Calculated properties

Compound & Space group & Theory & Result \\
\hline
Ca3Ce2UAs6 & C2/m & r2SCAN+rVV10 & average atomic basin volume of calcium from Bader analysis 14.4 Å^3; average atomic basin volume of cerium from Bader analysis 20.8 Å^3; average atomic basin volume of uranium from Bader analysis 21.1 Å^3; average atomic basin volume of arsenic from Bader analysis 34.8 Å^3 \\
TlNdP$_{2}$S$_{7}$ & P2$_{1}$/c & r2SCAN+rVV10 & average atomic basin volume of thallium from Bader analysis 30.9 Å^3; average atomic basin volume of neodymium from Bader analysis 18.8 Å^3; average atomic basin volume of phosphorus from Bader analysis 10.0 Å^3; average atomic basin volume of sulfur from Bader analysis 28.1 Å^3 \\
Ni$_{2}$Au$_{2}$In & P4/mbm & r2SCAN meta-GGA & Re(ε) at 633 nm -3.0; optical dielectric constant (imaginary part, 633 nm) 20 \\
Ba$_{2}$RhSn$_{6}$ & P$\bar{3}$m1 & r2SCAN meta-GGA & ρλ product along the least favorable axis 28.1 ×10⁻¹⁶ Ω m² \\
MgZrIrCu & F-43m & r2SCAN meta-GGA & Re(ε) at 633 nm 1.8; optical dielectric constant (imaginary part, 633 nm) 13 \\
La$_{2}$Ni$_{3}$RuAs$_{4}$ & P$\bar{4}$m2 & r2SCAN meta-GGA & local magnetic moment on Ru 0.36 Bohr magnetons \\
La5Mg & P-62m & r2SCAN meta-GGA & ħω_p (intraband, unscreened) 2.84 eV; minimum unscreened plasma energy over polarizations 2.76 eV; energy of the lowest plasmon mode 9.93 eV; quasi-static Q$_{LSPR}$ (−ε$_{1}$/ε$_{2}$) at 633 nm 0.76; solar absorptance α$_{s}$ (opaque) 28 %; daylight transmittance of a 10 nm film 21 % \\
Na$_{2}$InO$_{2}$F & Pmmn & r2SCAN shifted to the HSE06 gap & E$_{onset}$ (direct absorption, α = 1/μm) 4.21 eV; computed offset of the absorption onset above the band gap 0.61 eV; E$_{onset}$ (direct absorption, α = 10/μm) 4.56 eV; optical absorption coefficient for vertical transitions at a wavelength of 589 nm 0.00 per μm; ideal solar cell efficiency for a 0.5 μm thick absorber with direct absorption only 0.0 % \\
ordered Ba$_{0.5}$Sr$_{0.5}$Al & Amm2 & r2SCAN meta-GGA & mean atomic volume 36.4 A^3/atom \\
Ba$_{2}$Pd$_{4}$GaSn & P$\bar{3}$m1 & r2SCAN meta-GGA & electronic density of states N(E$_{F}$) with SO coupling 0.52 per eV per atom \\
Co$_{5}$Mn$_{3}$O$_{16}$ & Cm & r2SCAN+U & mean atomic volume 9.6 A^3/atom \\
Hf$_{3}$IrCu$_{2}$Al$_{3}$ & P$\bar{6}$2m & r2SCAN meta-GGA & per-atom electron population of the occupied Al(3p) states 2.5; Al 3p-band center vs. E$_{F}$ (occupied states) -3.18 eV \\
GeTaTe4 & Cmc21 & r2SCAN+rVV10 & ρλ product along the least favorable axis 58.2 ×10⁻¹⁶ Ω m² \\
Sc$_{2}$HfZn$_{3}$ & P4/mmm & r2SCAN meta-GGA & ρλ product along the least favorable axis 22.3 ×10⁻¹⁶ Ω m²; degree of transport spin polarisation -22 % \\
Ba2Pd3InSn4 & P-4m2 & r2SCAN meta-GGA & E$_{f}$ -0.69 eV/atom \\
Ba$_{5}$In$_{2}$Al$_{2}$IrO$_{13}$Cl & P6$_{3}$/mmc & r2SCAN meta-GGA & basal-plane hole effective mass 18 m₀ \\